First-principles data

## Ca2AlNbO6 [R3]
r²SCAN results
G-modulus: 67 GPa
E-modulus: 174 GPa

## Al2HfO5 [Cmcm]
r²SCAN results
net magnetization: 0.00 μ_B/atom

## TaNbC [Pnma]
r²SCAN results
G-modulus: 139 GPa
E-modulus: 352 GPa

## brucite Mg(OH)2
HSE06 results
calculated Eg^dir: 6.33 eV

## Ni3In2Ge(10-11) surface [P6/mmm], slab: large
RPBE results
RPBE ΔE_ads(*H): -0.02 eV
RPBE ΔE_ads(*Cl): -0.78 eV
RPBE adsorption energy of H relative to that of Cl: 0.76 eV

## GeTa2O6 [Cc]
an optimally tuned hybrid with spin-orbit coupling results
calculated band gap: 3.90 eV

## Hf2Sb [I4/mmm]
r²SCAN results
average volume per atom: 21.9 A^3/atom

## Cu2BeSiTe4(101) surface [I-4]
r2SCAN+rVV10 results
γ_surf: 0.58 J/m^2

## MnIn16Ga18SiAs36 [Pm]
r2SCAN+rVV10 results
maximum local magnetic moment: 4.11 μ_B
magnetization: 0.00 T
energy of the lowest non-ferromagnetic order relative to the ferromagnetic state: -5 meV per magnetic atom

## Mg2PdCu [Fm-3m]
r²SCAN results
bulk modulus B: 90 GPa

## La7Gd9Si8O40 [P1], site: La1
r2SCAN+U ΔSCF, scaled to measurement results
Ce³⁺ 4f→5d_1 excitation energy: 3.66 eV
Ce³⁺ 5d–4f emission energy: 3.07 eV

## TiW2 [Fd-3m]
r²SCAN results
bulk modulus B: 226 GPa

## NaAc2SbO6 [P2_1/c]
r²SCAN results
average volume per atom: 14.5 A^3/atom

## LaNiGa(20-1) surface [P2_1/c], nonmagnetic calculation
r²SCAN results
E_vac − EF: 2.93 eV

## LaSbSe4 [P21/m], (012) surface
r2SCAN+D4 results
remark: perhaps lowered by a distortion
γ_surf: 0.43 J/m^2

## TiSn2 [Fddd]
r²SCAN results
bulk modulus B: 72 GPa

## LaAl2 [I4_1/amd]
r²SCAN results
density: 4.15 g/cc
E_compound − E_competing phases: 37 meV/atom
energy of cohesion: 4.21 eV per atom
density of states at the Fermi level: 0.71 per eV per atom
measured: LaAl2 (Fd-3m): density 4.74 g/cm³ (X-ray density)

## Ca9ReO9 [P4/nmm]
r²SCAN results
E_f: -3.00 eV per atom

## CsAgF4 [Cmc2_1]
r²SCAN results
density: 4.10 g/cc
E_compound − E_competing phases: 36 meV/atom
energy of cohesion: 3.06 eV per atom

## ZnGaAlGeN4 [I-4]
HSE06 results
net magnetization: 0.00 μ_B/atom

## ScCu4In(111) surface [F-43m]
PET-MAD, on structures that it relaxed and DFT didn't results
remark: on the Cu side of (111), next to Cu
E_ads(dissociated CH4, adjacent fragments, MLIP//MLIP): -0.31 eV

## Ta3Re3O [Fd-3m]
r²SCAN results
average volume per atom: 14.9 A^3/atom

## zinc blende BePo
r2SCAN+rVV10 results
average volume per atom: 25.0 A^3/atom

## Al5Cr2V5O18 [P-3]
HSE06 results
net magnetization: 0.00 μ_B/atom